crystal & space group & case & method & remark & defect formation energy [eV] \\
\hline
In$_{3}$Al$_{2}$P$_{5}$ & Imm2, orthorhombic & neutral antisite In on the Al sublattice (In$_{\mathrm{Al}}$), 30-atom host supercell, chemical potentials taken from the elemental phases & DFT-PBE & - & 0.78 \\
ZnZr$_{2}$ & I4/mmm, tetragonal & neutral Zn vacancy (V$_{\mathrm{Zn}}$), in the zinc-rich limit, using a cell of 27 atoms & DFT (LDA) & - & 1.49 \\
GaAl$_{2}$As$_{3}$ & P3m1, trigonal & neutral As vacancy (V$_{\mathrm{As}}$) (next to 3 Al and 1 Ga), 24-atom host supercell, chemical potentials taken from the elemental phases & PET-OMat-S (machine-learned potential) & - & 3.50 \\
Mg$_{2}$SnSiO$_{6}$ & R3, rhombohedral & neutral antisite Si on the Mg sublattice (Si$_{\mathrm{Mg}}$) (site 2 of 2), 40-atom host supercell, chemical potentials taken from the elemental phases & rSCAN & doubtful: it includes the strain energy of another functional's geometry & 5.28 \\